Calculated properties

[PBE+D3(BJ)] In₂Ga₂S₃Se (P3m1): computed band gap = 0.8 eV
[mBJ] MgSnN2 (P3m1) (remark: doubtful): harmonic average of the effective mass of holes over crystal directions = 0.712 m_0
[PBE] YN (P6₃/mmc), starting from the NiAs-type structure: density = 5.655 g/cc, mean nearest-neighbor separation = 2.475 Å, unit cell dimension a = 3.411 Å, unit cell dimension c = 5.997 Å, d_min(Y–any atom) = 2.475 Å; vs experiment: YN (cubic, Fm-3m): density = 5.9 g/cm³ (theoretical density)
[revPBE] rock-salt NbC (Fm-3m): near-Fermi-level density of states (DOS, window half-width ≈ 0.2 eV) = 0.377 states/eV per atom, mean Fermi velocity ⟨v_F⟩ = 7.949 10⁵ m/s, shear modulus (VRH average) = 200.5 GPa, Hill-averaged Young's modulus = 491.4 GPa, second-order elastic constant C11 = 650.4 GPa, second-order elastic constant C12 = 122.1 GPa; vs experiment: shear modulus = 188 GPa (B1, 300 K), Young's modulus = 580 GPa, C11 = 620 GPa (rock salt, single crystal), C12 = 200 GPa (rock salt, single crystal)
[r2SCAN] PtSi (P4/nmm): Θ_D (elastic) = 356.5 K
[PW91] Ba2MnMoO6 (Fm-3m): computed band gap = 0.0 eV
[r2SCAN] Mg₂CdZn₂Te₅ (Imm2), biaxially strained by -0.75% in the (010) plane: ΔE vs. the undeformed cell = 0.847 meV atom⁻¹, direction-averaged in-plane stress σ_ip (positive for tension) = -0.571 GPa
[PBE] Ge3Pb5O8 (Imm2) (remark: doubtful: it includes the strain energy of another functional's geometry): E_f = -1.1 eV atom⁻¹
[optB88-vdW] Sr₂TiSnO₆ (I4/m): E_f = -3.1 eV atom⁻¹
[PET-MAD-S 1.6 (machine-learned potential)] Cu3Al3N2F6 (P-4m2), at 8 GPa: mean atomic volume = 10 Å3/atom
[PBE] Ta₂NbMoCo₈ (P3m1), biaxially strained by +0.8% in the (0001) plane: near-Fermi-level density of states (DOS, window half-width ≈ 0.4 eV) = 1.495 states/eV per atom, spin polarization P close to the Fermi level = -11.13 %, max. atomic spin moment m_s = 1.113 μB, ΔE vs. the undeformed cell = 1.342 meV atom⁻¹, direction-averaged in-plane stress σ_ip (positive for tension) = 3.008 GPa
[PBE] Sr₂PtTeO₆ (C2/m): computed band gap = 2.0 eV
[r2SCAN] BaAl2HfO6 (P4/mmm), at 2.5 GPa: mean atomic volume = 10 Å3/atom
[vdW-DF] Ta₃V₃N₄ (P4mm): near-Fermi-level density of states (DOS, window half-width ≈ 0.2 eV) = 0.455 states/eV per atom
[PBE] FeCoPt₂ (Fm3̄m) (remark: not the ground state): near-Fermi-level density of states (DOS, window half-width ≈ 0.2 eV) = 1.330 states/eV per atom, mean Fermi velocity ⟨v_F⟩ = 2.620 10⁵ m/s, spin polarization P close to the Fermi level = -81.51 %, max. atomic spin moment m_s = 2.958 μB
[PBE+D3(BJ)] WNbS2Se2 (P-6m2): computed band gap = 0.0 eV